r2SCAN+rVV10 gives Y6ScSe8 (Fm-3m, #225) a partial DOS of Y 4d states at E_F per eV and Y atom of 0.62, a partial DOS of Sc 3d states at E_F per eV and Sc atom of 1.33 and a partial DOS of Se 4p states at E_F per eV and Se atom of 0.067.